According to HSE06 on r2SCAN geometries, an O atom (bonded to 1 Ga and 2 Zn; to 1 In, 1 Ga and 2 Zn without the defect; 2.70 Å from the defect) at interstitial H (charge -1; as a hydroxyl; nearest metals Ga at 2.5 Å, Ga at 2.6 Å, Zn at 2.6 Å, Ga at 2.8 Å and Zn at 2.9 Å) in a-InGaZnO4 (cooling rate 270 K/ps) (remark: such values missed their lab check; a learned potential made the glass; it may ionize in a larger cell; metals trap two of the electrons, and in HSE06 such forms are almost never as stable as charge +1) has a quadrupole coupling C_Q of ¹⁷O of -3.50 MHz.